Simulation summary

r2SCAN predicts that ZnAuMg$_2$ (P2$_1$/m, #11) has an energy width ΔE of the hyperbolic window of 0.00 eV and an absorptive part ε$_2$ of the interband dielectric function averaged from 800 to 2500 nm of 46.
r2SCAN predicts that AlTaRu$_2$ (P4/mmm, #123) has an energy width ΔE of the hyperbolic window of 0.00 eV and an absorptive part ε$_2$ of the interband dielectric function averaged from 800 to 2500 nm of 18.
r2SCAN predicts that Sr2MgIr3Sn4 (P-4m2) has an energy width ΔE of the hyperbolic window of 0.00 eV and an absorptive part ε$_2$ of the interband dielectric function averaged from 800 to 2500 nm of 38.
r2SCAN gives In$_4$Pt$_3$Ba (P4/mmm, #123) an energy width ΔE of the hyperbolic window of 0.00 eV and an absorptive part ε$_2$ of the interband dielectric function averaged from 800 to 2500 nm of 37.